{"compound": "K₄Br₂IClF₄", "space_group": "Amm2, No. 38", "method": "r²SCAN", "lowest zone-centre optic mode frequency (negative when imaginary) [1/cm]": 28.24, "direction-averaged optical dielectric constant": 2.641, "orientationally averaged refractive index in the long-wavelength limit": 1.625}
{"compound": "Rb₂Cu₂HfS₄", "space_group": "C222, No. 21", "method": "HSE", "lowest zone-centre optic mode frequency (negative when imaginary) [1/cm]": 41.80}
{"compound": "CO₂", "space_group": "P4₂/mnm, No. 136", "system": "at 4 gigapascals", "method": "PET-MAD-S 1.6+D3(BJ) (machine-learned potential)", "lowest zone-centre optic mode frequency (negative when imaginary) [1/cm]": 144.4}
{"compound": "ZnSnS3", "space_group": "R-3", "method": "GGA-PBEsol", "lowest zone-centre optic mode frequency (negative when imaginary) [1/cm]": 65.19}
{"compound": "Zn₇S₃Te₄", "space_group": "Imm2, No. 44", "method": "GGA-PBEsol", "lowest zone-centre optic mode frequency (negative when imaginary) [1/cm]": 36.62}
{"compound": "Au₅AgSi", "space_group": "P4/mmm, No. 123", "method": "PET-OMAD-S (machine-learned potential)", "lowest zone-centre optic mode frequency (negative when imaginary) [1/cm]": 52.21}
{"compound": "Y₃As₂Bi", "space_group": "P3̄m1, No. 164", "system": "-1.6% equibiaxial strain in (0001)", "method": "HSE", "lowest zone-centre optic mode frequency (negative when imaginary) [1/cm]": 82.87}
{"compound": "V₂AlC MAX phase", "system": "+4.5% [11̄00] uniaxial strain", "method": "HISS", "lowest zone-centre optic mode frequency (negative when imaginary) [1/cm]": 117.1}
{"compound": "W₃Al₄", "space_group": "I4/mmm, No. 139", "method": "SevenNet-0 (machine-learned potential)", "lowest zone-centre optic mode frequency (negative when imaginary) [1/cm]": 52.88}
{"compound": "ZrTi₅N₆", "space_group": "P3̄m1, No. 164", "method": "GGA-PBEsol", "lowest zone-centre optic mode frequency (negative when imaginary) [1/cm]": 119.3, "ρ_ab (phonon-limited, 300 K) [μΩ·cm]": 17.24, "e-ph resistivity at 300 K (I ∥ c) [μΩ·cm]": 16.16, "electron-phonon mass enhancement parameter λ": 0.668, "electron mean free path at 300 K [nm]": 4.418}
{"compound": "BaEu4Sc", "space_group": "P4/mmm", "method": "GGA-PBEsol", "lowest zone-centre optic mode frequency (negative when imaginary) [1/cm]": 37.09}
{"compound": "Ti₆Ga₂C", "space_group": "P4/mmm, No. 123", "system": "+2% [001] uniaxial strain", "method": "GGA-PBEsol", "lowest zone-centre optic mode frequency (negative when imaginary) [1/cm]": 135.1}